First-principles data

We ran r2SCAN+rVV10 on tetragonal Cu13Ti5Se16 in I-4 and found that its atomic volume is 20.8 Å³ per atom.

We ran HSEsol on triclinic NaAl3Te5 in P1 and found that its net spin moment is 0.00 μ_B/atom.

When tetragonal ZrTa8Se in P4/nmm is calculated with GGA-PBE, the formation energy from the elements is -0.21 eV/atom.

We ran G0W0 with the Bethe-Salpeter equation (from r2SCAN) on orthorhombic BeSiO3 in Aem2 (remark: estimated for the indirect exciton, with the direct one at 8.49 eV) and found that its calculated optical band gap (G0W0-BSE) is 8.30 eV.

When cubic TiRuTe in F-43m is calculated with r²SCAN, the shear elastic modulus is 59 GPa and the tensile modulus is 159 GPa.

When rhombohedral KLi4Br5 in R-3m is calculated with r2SCAN+rVV10, the ρ is 3.41 g/cc, the signed distance to the hull of all other phases (positive above) is 30 meV per atom and the E_coh is 3.24 eV/atom.

When orthorhombic Co2CrBr6 in Pnnm is calculated with r2SCAN+U+rVV10, the largest atomic magnetic moment is 3.54 μ_B, the magnetisation μ_0M is 0.00 T and the energy gain of the FM state over the most stable alternative spin configuration is -38 meV per magnetic atom.

We ran GGA-PBE on hexagonal Tb3V2B10 in P6/mmm (remark: 4f moments left out) and found that its net spin moment is 0.00 μ_B/atom.

When monoclinic SnRuS in P21/c is calculated with r2SCAN+rVV10, the ρ is 7.74 g/cc and the E_coh is 4.80 eV/atom.

We ran GGA-PBE on orthorhombic Eu2Ni3Si5 in Ibam and found that its atomic volume is 15.7 Å³ per atom.

When cubic Cu3Mn5O12 in Im-3 is calculated with r2SCAN+U, the net spin moment is 0.70 μ_B/atom.

When Sr2CoO2Cl2 in I4/mmm is calculated with r2SCAN linear response, the linear-response magnon bandwidth W is 72 meV, the linear-response Curie–Weiss temperature Θ_CW is -315 K and the spin-wave velocity v_sw from linear-response theory is 30.6 km/s.

We ran r2SCAN+U on MnGaAlO4 in Imma and found that its largest atomic magnetic moment is 4.14 μ_B, its magnetisation μ_0M is 0.00 T and its energy gain of the FM state over the most stable alternative spin configuration is -49 meV per magnetic atom.

When orthorhombic Na2CuTe2 in Cmce is calculated with r2SCAN+rVV10, the atomic volume is 25.0 Å³ per atom.

We ran PBEsol with Hubbard-I f levels on orthorhombic UPtGe in Imm2 and found that its calculated energy gap within Hubbard-I (either gapless or with a 4f level as a gap edge) is 0.0 eV.

We ran r2SCAN+rVV10 on monoclinic Mn2ScO5(OH) in Cm and found that its atomic volume is 9.3 Å³ per atom.